Computed values

Compound, Symmetry, Case, Functional, Remark, Result
BeZnSi2P4, I-4, C replacing Be (C_Be), the study of a defect in HSE06 (with r2SCAN's lattice and size correction), -, "depth of the defect donor level from the conduction band edge (HSE06 hybrid functional) 1.10 eV; distance of the deepest charge transition level from the closer band edge, calculated with HSE06 0.86 eV"
CaZr2O5, Cmcm, -, DFT (r2SCAN), -, volume per atom 15 Å3/atom
Cu16MgCd7Si8S32, Cm, -, hybrid DFT (HSE06), -, volume per atom 19 Å3/atom
Al7RhW12O48, P1, -, hybrid DFT (HSE06), -, computed smallest valence-to-conduction band separation at the same k-point 4.11 eV
Ta2RhAl3, P63/mmc, -, DFT (r2SCAN), -, D_calc 9.93 g/cc; formation energy with respect to competing phases -19 meV atom⁻¹; atomisation energy per atom 5.98 eV/atom; DOS at the Fermi level 0.56 per eV per atom
Sr4Se3S, R-3m, -, r2SCAN+rVV10, -, volume per atom 30 Å3/atom
Ta3Si2N(221) surface, P4132, -, DFT (r2SCAN), "on the SiN side of (221), O next to Ta, H to N", final-state energy for H2O dissociation onto adjacent sites (r2SCAN) -1.80 eV
Li3Ag2, P4/mmm, -, DFT (r2SCAN), -, rigidity modulus 10 GPa; Young's modulus of elasticity 26 GPa
Y4IrSe3, Cmmm, -, r2SCAN+rVV10, -, volume per atom 24 Å3/atom
NaRhSe2, P-3m1, -, hybrid DFT (HSE06), -, computed smallest valence-to-conduction band separation at the same k-point 1.81 eV; computed E_gap with SO coupling 1.49 eV
Ta2MnAl3, P63/mmc, -, r2SCAN+rVV10, -, average energy of a set of vacancies 1.97 eV
YTaGe(001) surface, P4/nmm, -, DFT (LDA), -, work function 2.6 eV